formula & space group & case & method & remark & result & experiment \\
\hline
Pb5SiC4 & R3m & - & r2SCAN+rVV10 & - & mean density of states in a window of roughly ±0.2 eV centred on EF 0.381 states/eV per atom & - \\
BeNa2GeO4 & I-4 & on the lattice of BeAg2GeO4 & SevenNet-0 (machine-learned potential) & - & C44 58.61 GPa; Hill-averaged Poisson ratio 0.260; longitudinal sound velocity vl (polycrystalline) 6.166 km s⁻¹; vt (polycrystal) 3.514 km s⁻¹; Debye temperature from elastic constants 505.0 K & - \\
MgCdSSe & R3m & under uniaxial strain of +0.75% in the [0001] direction & DD-r2SCANH & - & computed direct band gap 2.857 eV & - \\
V2Cu & P-3m1 & - & DFT-r2SCAN & - & a 4.179 Å; c-axis lattice parameter 5.076 Å; calculated density 7.157 g/cm3; average nearest-neighbor distance 2.537 Å & - \\
FeCo4Ni8 & C2/m & at p = 8 GPa & DFT-HSE06 & - & total magnetic moment per atom 1.29 μ_B/atom & - \\
UCo4Sn & F-43m & - & DFT-r2SCAN & - & frequency of the lowest Γ-point optical mode (negative values denote imaginary frequencies) -65.41 cm⁻¹ & - \\
NbSnSe4 & - & 2D slab, in-plane εxx = εyy = +1% & PET-OMat-S (machine-learned potential) & - & energy relative to the unstrained structure 1.650 meV/atom; mean in-plane 2D stress (positive = tensile) 0.604 N/m & - \\
Pb3Sn3SSe5 & P3m1 & - & DFT-HSE06 & - & mean atomic volume 28.0 A^3/atom & - \\
HfFe4Co & F-43m & - & LAK & - & computed band gap 0.00 eV & - \\
ZrSnS2Se2 & - & sheet, -1% biaxial strain in its plane & DFT-PBEsol & - & mean density of states in a window of roughly ±0.2 eV centred on EF 0.160 states/eV per atom; energy relative to the unstrained structure 2.006 meV/atom; mean in-plane 2D stress (positive = tensile) -0.786 N/m & - \\
Ti2FeIr2PdZn2 & P-4m2 & - & DFT-PBEsol & - & frequency of the lowest Γ-point optical mode (negative values denote imaginary frequencies) 97.03 cm⁻¹ & - \\
LaNi4Co & Cmmm & - & SOGGA & - & total magnetic moment per atom 0.42 μ_B/atom & - \\
SrCaAu4Sn4 & P4mm & - & LDA+U+SOC & doubtful: the k-mesh, or the interpolation on it, may be too coarse & mean density of states in a window of roughly ±0.2 eV centred on EF 0.395 states/eV per atom & - \\
Kr (krypton) & Fm-3m & at p = 4 GPa & mBEEF & - & computed band gap 9.11 eV & Kr (solid, Fm-3m) at ambient pressure: band gap = 11.62 eV (4.2 K, exciton absorption series limit) \\
ScGaCl6 & C2 & - & GW (G0W0@HSE06) & - & computed direct band gap 6.595 eV; median photon energy hν for optical transitions 12.32 eV & - \\
Mg2CdZnTe4 & Cm & - & vdW-DF-cx & - & formation enthalpy -0.57 eV/atom & - \\
PbCd2SeTe2 & P3m1 & at 2 GPa & DFT-PBEsol & doubtful & CBM effective mass 0.60 m₀ & - \\
AgAuBi8 & C222 & - & BEEF-vdW & doubtful & mean density of states in a window of roughly ±0.2 eV centred on EF 0.377 states/eV per atom & - \\
HfZr2Pt4Ge4 & Immm & - & BEEF-vdW & doubtful: it includes the strain energy of another functional's geometry & formation enthalpy -0.68 eV/atom & - \\
C12H36Br2P4Tc & I-42m & at p = 1 GPa & PBEsol+DMFT & - & largest persistent d-electron local moment in the paramagnet 0.926 μ_B; instantaneous d-shell moment (maximum over sites) 1.593 μ_B & - \\
Al2O3 (alumina) & Pna21 & - & DFT-HSE06 & - & computed direct band gap 7.028 eV; median photon energy hν for optical transitions 15.12 eV & Al2O3 (α, R-3c): band gap = 8.8 eV (300 K) \\
Sc6O3N2 & C2/m & - & SevenNet-l3i5 (machine-learned potential) & - & mean atomic volume 12.5 A^3/atom & - \\
pyrochlore bismuth stannate & Fd-3m & +1% biaxial strain parallel to (110) & DFT-HSE06 & - & computed band gap 3.84 eV & unstrained Bi2Sn2O7 (phase not stated): optical gap = 2.79 eV (powder, direct-transition Tauc plot, UV-vis diffuse reflectance) \\
TiAu6Zn & P4/mmm & - & DFT-r2SCAN & doubtful: it relaxed to a cell whose proportions differ from the given one's by over 8% & mean density of states in a window of roughly ±0.2 eV centred on EF 0.603 states/eV per atom; electron spin polarization in an energy window around EF 31.43 %; largest atomic spin magnetic moment 1.150 μ_B & - \\
Xe (xenon) & P63/mmc & at p = 1.5 GPa & BEEF-vdW & - & mean atomic volume 55.9 A^3/atom & - \\
A15 Ti3Ir & Pm-3n & under uniaxial strain of +1.5% in the [110] direction & DFT-HSE06 & - & computed band gap 0.00 eV & unstrained Ti3Ir (A15, Pm-3n): band gap = 0 eV (a metal, no gap) \\
Nb7Ti & I4/mmm & - & PET-OMat-S (machine-learned potential) & - & mean atomic volume 18.1 A^3/atom & - \\
Mg4Nb2Se9 & P63/m & - & DFT-PBEsol & - & computed direct band gap 1.043 eV & - \\
Sc2CuAl3 & P3m1 & fixed Sc2CuGa3 cell & N12 & - & mean density of states in a window of roughly ±0.2 eV centred on EF 0.503 states/eV per atom & - \\
Pd3CoPtNi5 & Pm & +3% biaxial strain in the (001) plane & DFT-PBEsol & - & mean atomic volume 12.6 A^3/atom & - \\
Ba6ScPbO2 & P4/mmm & ordered, space group P4/mmm, 33% unlike pairs & vdW-DF3-opt2 & - & computed band gap 0.00 eV & - \\
Ni2GeO4 (nickel germanate) & Fd-3m & - & DFT-HSE06 & - & bulk modulus B 207 GPa & bulk modulus = 203 GPa \\